First-principles data

formula; space group; case; functional; remark; result
AgCu7Ga8O16; P1; (120) surface; r2SCAN; may be polar; surface energy γ 0.94 J/m²
Li3Ni4SbO8; C2/m; (10-1) surface; r2SCAN+rVV10; a learned potential puts a cut that couldn't be used 0.60 J/m² lower; "semilocal electron affinity χ = E_vac − EC 3.27 eV; ionization potential (semilocal DFT) 4.92 eV"
ordered ZnSn0.5Ge0.5N2; I-4; -; HSE06; -; theoretical energy band gap 2.08 eV
CCPS; P21/c; -; HSE06; -; theoretical energy band gap 2.31 eV
Hf3C2N; P-3m1; dilute Nb solute; r2SCAN; -; "solution energy of Nb -1.36 eV; solution energy of Nb at the solubility limit -0.07 eV; Nb solute misfit volume ΔV -2.5 Å^3"
ErAgPb; P-62m; (11-21) facet; r2SCAN; -; r2SCAN Ead(OH) -2.67 eV
Ag16In7SbB8S32; I-4; (211) facet; r2SCAN; -; surface energy γ 0.42 J/m²
Na2LiCl3; P-3m1; -; r2SCAN; -; "G 17 GPa; E 44 GPa"
Bi24NbAs7S48; P1; -; r2SCAN+rVV10; -; incompressibility 27 GPa
Zn2Ga2O5; R3m; interstitial Co; a hydrogen-like model (on r2SCAN's band mass); a hydrogen-like estimate; position of the defect's donor level below E_CBM 0.02 eV
NiGeSi; F-43m; -; r2SCAN; -; theoretical energy band gap 0.00 eV
YInS3; P21/m; -; r2SCAN; -; incompressibility 38 GPa